Simulation summary

| compound | case | theory | remark | result |
|---|---|---|---|---|
| amorphous InGaZnO4 with a low mass density of 5.24 g cm⁻³ | Ga atom (bonded to 4 O; 3.77 Å from the defect) at an O vacancy (charge +2; the missing O was bonded to 2 Ga and 1 Zn; nearest metals Ga at 1.8 Å, Ga at 2.0 Å, Zn at 2.3 Å, Zn at 3.0 Å and Zn at 3.7 Å) | r2SCAN | not checked against measurements; a learned potential made the glass; includes a lasting rearrangement of the glass; without the cell's charged background, about 0.2 eV higher per unit of positive charge; with the core hole its sign may differ | initial-state Ga 1s binding energy relative to the average for gallium in the defect-free film 0.31 eV; ΔEB(Ga 1s, initial state) with respect to the same site in the defect-free cell 0.38 eV |
| cluster of 2 Cu atoms on α-cristobalite SiO2(101) with 4.9 surface F per nm² | lowest-energy flat-lying configuration | r2SCAN+rVV10 | - | shortest Cu-Cu distance in the cluster 2.18 Å; minimum distance to surface F atoms 2.21 Å; Q_Bader of the cluster 0.09 e; cluster net spin magnetic moment from Hirshfeld analysis 0.0 Bohr magnetons; adhesion energy of the cluster to the support, without cluster relaxation energy (positive = attractive) 0.55 eV |
| monoclinic hafnium(IV) oxide | point defect Ta_{i}, charge +2, spin 1/2, about C1 symmetry, nucleus: Hf with 7 O at 2.05 to 2.25 Å, 3.83 Å from the atom with the most spin | DD-PBE0 on HSE06 geometries | hardly checked against measurements for such a metal; the isotropic part lacks core polarization | isotropic component of the ¹⁷⁷Hf hyperfine tensor 7.49 MHz; ¹⁷⁷Hf anisotropic hyperfine parameter b (A∥ = a + 2b) 0.42 MHz |